Calculated properties

## LiBeN in P21/c, (001) surface, 9.4 Å film
PBEsol results
surface energy σ: 2.60 J m⁻²

## SrGeOSe₂(100) slab in P2₁2₁2₁, film 4.6 angstroms in thickness
PBEsol results
surface energy σ: 0.35 J m⁻²

## IrNiCu₄(101) slab in P4/mmm, film 10.1 angstroms in thickness
LDA results
remark: doubtful: it includes the strain energy of another functional's geometry
surface energy σ: 2.28 J m⁻²

## YbAl₃(111) slab in Pm3̄m, film 9.7 angstroms in thickness
MS-B86bl results
remark: doubtful: it includes the strain energy of another functional's geometry
surface energy σ: 1.06 J m⁻²

## Rb₂NaIrBr₆(101̄0) slab in P3̄m1, film 12.7 angstroms in thickness
vdW-DF results
remark: doubtful: it includes the strain energy of another functional's geometry
surface energy σ: 0.20 J m⁻²

## TaNb₂Mo₃(010) slab in Amm2, film 8.0 angstroms in thickness
r2SCAN+SOC results
remark: doubtful: it includes the strain energy of another functional's geometry
surface energy σ: 3.19 J m⁻²

## fluorite-type PtAl₂(311) slab, film 7.1 angstroms in thickness
HSE06 results
remark: doubtful: it includes the strain energy of another functional's geometry
surface energy σ: 1.82 J m⁻²

## Ti₂NbAl₅(100) slab in I4/mmm, film 9.8 angstroms in thickness
HISS results
remark: doubtful: it includes the strain energy of another functional's geometry
surface energy σ: 1.91 J m⁻²

## Y₃GeTe₂(101̄0) slab in P3̄m1, film 11.0 angstroms in thickness
HSE06 results
remark: doubtful: it includes the strain energy of another functional's geometry
surface energy σ: 1.08 J m⁻²

## LiF2H in R-3m, (10-10) surface, 5.2 Å film
HSE06 results
surface energy σ: 0.41 J m⁻²

## AlNbO₄(110) slab in I4₁md, film 9.1 angstroms in thickness
SevenNet-0 (machine-learned potential) results
surface energy σ: 0.83 J m⁻²

## Sr2AgZn in P4/mmm, (110) surface, 5.4 Å film
HSE12 results
remark: doubtful: it includes the strain energy of another functional's geometry
surface energy σ: 0.49 J m⁻²

## MgScZn3 in Cmcm, (001) surface, 4.3 Å film
PBEsol results
surface energy σ: 1.31 J m⁻²

## YScCS(112̄0) slab in P6₃mc, film 5.3 angstroms in thickness
HSE06 results
surface energy σ: 1.72 J m⁻²

## KCoCl₃(101̄0) slab in P6₃/mmc, film 11.8 angstroms in thickness
vdW-DF2 results
remark: doubtful: it includes the strain energy of another functional's geometry
surface energy σ: 0.22 J m⁻²

## MoMn₂Ga(110) slab in P4/mmm, film 8.4 angstroms in thickness
r²SCAN results
remark: doubtful
surface energy σ: 1.66 J m⁻²